First-principles data

1. Ca10P6O24Se (space group P-3), n-type conduction: HSE06 + SOC Seebeck coefficient at 900 K and a carrier concentration of 1e+18 cm⁻³ -626 uV/K, Seebeck coefficient at 900 K and a carrier concentration of 1e+19 cm⁻³ -428 uV/K, Seebeck coefficient at 900 K and a carrier concentration of 1e+20 cm⁻³ -237 uV/K, Seebeck coefficient at 900 K and a carrier concentration of 1e+21 cm⁻³ -72 uV/K
2. CuSi2P3 (space group Cc): DFT-r2SCAN √⟨u_a²⟩ of Cu at 298 K 0.087 Å, root-mean-square displacement of copper atoms along b at 298 K 0.089 Å, u_rms,∥c(Cu, 298 K) 0.089 Å, √⟨u_a²⟩ of Si at 298 K 0.075 Å, root-mean-square displacement of silicon atoms along b at 298 K 0.075 Å, u_rms,∥c(Si, 298 K) 0.076 Å